| Formula | Symmetry | Case | Functional | Remark | CBM effective mass [m0] | experiment |
|---|---|---|---|---|---|---|
| rock-salt NaCl | Fm-3m | at 4 GPa | SCAN | - | 0.39 | - |
| fluorite CdF2 | Fm-3m | +1.6% biaxial strain in the (001) plane | DFT (PBEsol) | - | 0.37 | unstrained CdF2 (Fm-3m): electron mass 0.4 m_e |
| AlScIn₂N₄ | R-3m, #166 | - | DFT (LDA) | - | 0.50 | - |
| rock-salt magnesium selenide | - | -1.5% uniaxial strain along [110] | RPBE+D3+SOC | doubtful | 0.29 | - |
| cubic boron nitride | - | +1% biaxial strain in the (111) plane | DFT (r2SCAN) | - | 0.38 | - |
| KYO₂ | R-3m, #166 | - | DFT (r2SCAN) | - | 0.69 | - |
| calcite-type scandium orthoborate | R-3c, #167 | at 3 GPa | DFT (r2SCAN) | - | 1.44 | - |
| barium carbonate (BaCO₃) | R3m, #160 | +4.5% uniaxial strain along [0001], other dimensions held | DFT (r2SCAN) | - | 0.88 | - |
| c-boron monoarsenide | - | -3% biaxial strain in the (001) plane | revPBE | - | 0.29 | - |
| zinc-blende CdS | F-43m | - | PBEsol+D3 | - | 0.13 | CdS (wurtzite, P63mc): electron mass 0.205 m_e (single crystal, exciton magneto-absorption) |
| Al₂AsSb | P-4m2, #115 | +1.5% biaxial strain in the (001) plane, other dimensions held | DFT (PBEsol) | - | 0.10 | - |
| hexagonal Li3P | P63/mmc | +1% biaxial strain in the (11-20) plane | DFT (LDA) | - | 0.29 | - |